## SiOCH model surface of methylated a-SiO₂ (2.8 Si-CH₃/nm², 1.4 OH/nm²), reaction C-H* + RuO4 → C-(RuO4·H)* at a full inhibitor layer of butyltrihydroxysilane (bound by Si(nBu)(OH)3 → SiC4H11O3* + H*; 2.8 per nm²), 1.45 nm² cell, gas at 10 Pa
transition-state theory on HSE06-D3(BJ)//r²SCAN+rVV10 results
remark: not checked against measurements; an unconfirmed saddle; one patch of a glass that a learned potential made; the slab may have a lower form; with estimated vibrations
log10(k/s⁻¹) from the adsorbed state at 250 °C: -1.2

## (0001)-oriented β-Si₃N₄ surface exposing 6.0 Si-H sites/nm² and 6.0 NH sites/nm², reaction N-H* + SiMe3(NMe2) → N-SiMe3* + HNMe2 (SiMe3(NMe2) = (dimethylamino)trimethylsilane), 1.50 nm² cell, gas at 10 Pa
transition-state theory on rev-vdW-DF2//r²SCAN+rVV10 results
remark: this method missed its lab check on sticking probabilities
log10(k/s⁻¹) from the adsorbed state at 250 °C: -12.1